crystal & space group & functional & theoretical E$_{gap}$ [eV] \\
\hline
rhombohedral ordered Ga$_{0.5}$Al$_{0.5}$N & No. 166 & WC & 1.97 \\